Calculations on In₃AlNP₃ in Cm, #8 with DFT-r2SCAN (remark: without LO-TO splitting) yield a top zone-centre optical mode of 490 cm-1. With PET-OMAD-S (machine-learned potential), we obtain for Sb₃Al₂AsN₂P₂ in Cm, #8 (remark: without LO-TO splitting) a top zone-centre optical mode of 769 cm-1.